DFT results

amorphous oxide of In and Ga in the atomic ratio 1:2, Ga atom (bonded to 4 O; 3.27 Å from the defect) at interstitial H (charge -1; as H on metal; nearest metals Ga at 1.5 Å, Ga at 1.9 Å, Ga at 2.8 Å, In at 3.0 Å and Ga at 3.1 Å); r2SCAN (remark: not checked against measurements; a learned potential made the glass; usually not the lowest form at this charge; without the cell's charged background, about 0.2 eV higher per unit of positive charge; with the core hole its sign may differ); initial-state chemical shift of the Ga 1s binding energy from its mean in the defect-free film: 0.11 eV; Ga 1s BE shift (initial state only, same atom, defective minus pristine): -0.02 eV
amorphous oxide of Ga and Zn in the atomic ratio 2:1, Ga atom (bonded to 4 O; 3.81 Å from the defect) at an O vacancy (charge +2; the missing O was bonded to 2 Ga and 1 Zn; nearest metals Ga at 2.0 Å, Ga at 2.4 Å, Zn at 2.9 Å, Ga at 3.0 Å and Zn at 3.7 Å); r2SCAN (remark: not checked against measurements; a learned potential made the glass; includes a lasting rearrangement of the glass; without the cell's charged background, about 0.2 eV higher per unit of positive charge; with the core hole its sign may differ); initial-state chemical shift of the Ga 1s binding energy from its mean in the defect-free film: 0.16 eV; Ga 1s BE shift (initial state only, same atom, defective minus pristine): 0.03 eV
amorphous Ga-Zn oxide (Ga:Zn = 1:2), Ga atom (bonded to 4 O; 3.79 Å from the defect) at an O vacancy (charge 0; the missing O was bonded to 3 Ga; nearest metals Ga at 1.4 Å, Ga at 1.7 Å, Ga at 2.4 Å, Zn at 3.4 Å and Zn at 3.7 Å); r2SCAN (remark: not checked against measurements; a learned potential made the glass; includes a lasting rearrangement of the glass; with the core hole its sign may differ); initial-state chemical shift of the Ga 1s binding energy from its mean in the defect-free film: -0.06 eV; Ga 1s BE shift (initial state only, same atom, defective minus pristine): -0.03 eV
amorphous form of Ga2O3, Ga atom (bonded to 4 O; 2.44 Å from the defect) at interstitial H (charge -1; as a hydroxyl; nearest metals Ga at 2.4 Å, Ga at 2.5 Å, Ga at 2.6 Å, Ga at 2.6 Å and Ga at 2.9 Å); r2SCAN (remark: not checked against measurements; a learned potential made the glass; metals trap two of the electrons; includes a lasting rearrangement of the glass; without the cell's charged background, about 0.2 eV higher per unit of positive charge; with the core hole its sign may differ); initial-state chemical shift of the Ga 1s binding energy from its mean in the defect-free film: 0.02 eV; Ga 1s BE shift (initial state only, same atom, defective minus pristine): 0.07 eV
amorphous In-Ga-Zn-O (In:Ga:Zn = 1:3:6), Ga atom (bonded to 4 O; 3.08 Å from the defect) at interstitial H (charge -1; as a hydroxyl; nearest metals Zn at 2.4 Å, Zn at 2.4 Å, Ga at 2.6 Å, In at 2.7 Å and Ga at 3.0 Å); r2SCAN (remark: not checked against measurements; a learned potential made the glass; metals trap two of the electrons, and in HSE06 such forms are almost never as stable as charge +1; includes a lasting rearrangement of the glass; without the cell's charged background, about 0.2 eV higher per unit of positive charge; with the core hole its sign may differ); initial-state chemical shift of the Ga 1s binding energy from its mean in the defect-free film: 0.14 eV; Ga 1s BE shift (initial state only, same atom, defective minus pristine): -0.18 eV
amorphous oxide of Ga and Zn in the atomic ratio 1:1, Ga atom (bonded to 5 O; 2.98 Å from the defect) at interstitial H (charge -1; as a hydroxyl; nearest metals Zn at 2.5 Å, Zn at 2.6 Å, Zn at 3.0 Å, Ga at 3.0 Å and Zn at 3.2 Å); r2SCAN (remark: not checked against measurements; a learned potential made the glass; metals trap two of the electrons; without the cell's charged background, about 0.2 eV higher per unit of positive charge; with the core hole its sign may differ); initial-state chemical shift of the Ga 1s binding energy from its mean in the defect-free film: 0.17 eV; Ga 1s BE shift (initial state only, same atom, defective minus pristine): -0.04 eV
amorphous In-Ga-Zn-O (In:Ga:Zn = 1:2:1), Ga atom (with a share of the trapped electrons; neighbours O at 1.89, 1.93 and 1.96 Å; nearest metal Ga at 2.44 Å; 1.55 Å from the defect) at an O vacancy (charge 0; the missing O was bonded to 2 Ga and 1 Zn; nearest metals Ga at 1.6 Å, Ga at 1.9 Å, Zn at 2.6 Å, Ga at 3.0 Å and Ga at 3.1 Å); r2SCAN (remark: not checked against measurements; a learned potential made the glass; with the core hole its sign may differ); initial-state chemical shift of the Ga 1s binding energy from its mean in the defect-free film: 0.33 eV; Ga 1s BE shift (initial state only, same atom, defective minus pristine): 0.25 eV
amorphous oxide of Ga and Zn in the atomic ratio 5:1, Ga atom (with a share of the trapped electrons; neighbours O at 1.85, 1.90 and 1.92 Å; nearest metal Ga at 2.45 Å; 1.62 Å from the defect) at an O vacancy with one H 2.1 Å away (charge -1; as H on metal; the missing O was bonded to 3 Ga; the metals nearest to the vacant site are Ga at 1.5 Å, Ga at 1.6 Å, Ga at 2.1 Å, Ga at 3.2 Å and Zn at 3.3 Å); r2SCAN (remark: not checked against measurements; a learned potential made the glass; metals trap two of the electrons; without the cell's charged background, about 0.2 eV higher per unit of positive charge; with the core hole its sign may differ); initial-state chemical shift of the Ga 1s binding energy from its mean in the defect-free film: -0.06 eV; Ga 1s BE shift (initial state only, same atom, defective minus pristine): -0.19 eV
amorphous form of InGaZnO4, Ga atom (bonded to 4 O; 2.81 Å from the defect) at an O vacancy with one H 4.2 Å away (charge -1; as H on metal; the missing O was bonded to 2 In, 1 Ga and 1 Zn; the metals nearest to the vacant site are In at 1.6 Å, In at 2.0 Å, Zn at 2.2 Å, Ga at 3.3 Å and Ga at 3.4 Å); r2SCAN (remark: not checked against measurements; a learned potential made the glass; metals trap two of the electrons, and in HSE06 such forms are almost never as stable as charge +1; without the cell's charged background, about 0.2 eV higher per unit of positive charge; with the core hole its sign may differ); initial-state chemical shift of the Ga 1s binding energy from its mean in the defect-free film: 0.16 eV; Ga 1s BE shift (initial state only, same atom, defective minus pristine): 0.09 eV
amorphous oxide of In and Ga in the atomic ratio 1:5, Ga atom (bonded to 4 O; 2.33 Å from the defect) at interstitial H (charge +1; as a hydroxyl; nearest metals Ga at 2.3 Å, Ga at 2.5 Å, Ga at 2.6 Å, Ga at 3.0 Å and Ga at 3.2 Å); r2SCAN (remark: not checked against measurements; a learned potential made the glass; without the cell's charged background, about 0.2 eV higher per unit of positive charge; with the core hole its sign may differ); initial-state chemical shift of the Ga 1s binding energy from its mean in the defect-free film: 0.28 eV; Ga 1s BE shift (initial state only, same atom, defective minus pristine): 0.72 eV
amorphous In-Ga-Zn-O (In:Ga:Zn = 1:3:2), Ga atom (bonded to 4 O; 3.13 Å from the defect) at an O vacancy holding two H (charge +2; as one H on metal and a hydroxyl; the missing O was bonded to 1 Ga and 3 Zn; nearest metals Zn at 1.8 Å, Zn at 1.9 Å, Ga at 2.2 Å, Zn at 2.9 Å and Ga at 3.3 Å); r2SCAN (remark: not checked against measurements; a learned potential made the glass; without the cell's charged background, about 0.2 eV higher per unit of positive charge; with the core hole its sign may differ); initial-state chemical shift of the Ga 1s binding energy from its mean in the defect-free film: 0.00 eV; Ga 1s BE shift (initial state only, same atom, defective minus pristine): 0.03 eV
amorphous In-Ga-Zn-O (In:Ga:Zn = 1:4:1), Ga atom (bonded to 5 O; 3.61 Å from the defect) at interstitial H (charge +1; as a hydroxyl; nearest metals Ga at 2.4 Å, Zn at 2.5 Å, Ga at 3.1 Å, Ga at 3.2 Å and Ga at 3.3 Å); r2SCAN (remark: not checked against measurements; a learned potential made the glass; includes a lasting rearrangement of the glass; without the cell's charged background, about 0.2 eV higher per unit of positive charge; with the core hole its sign may differ); initial-state chemical shift of the Ga 1s binding energy from its mean in the defect-free film: 0.20 eV; Ga 1s BE shift (initial state only, same atom, defective minus pristine): 0.16 eV